First-principles data

| Crystal | Symmetry | System | Functional | Result |
|---|---|---|---|---|
| Ba3Sr3Bi2SbCl3 | Cm | - | PET-MAD-S 1.6 (machine-learned potential) | shear sound speed (polycrystalline) 1.584 km s⁻¹; Debye temperature (elastic) 155.5 K |
| SrZrCu10 | No. 47 | Ag at the Cu position (site 2 of 5), 1 in 20 | DFT-PBEsol | electronic DOS in a window of about ±0.4 eV centered on the Fermi energy 0.547 states/eV per atom |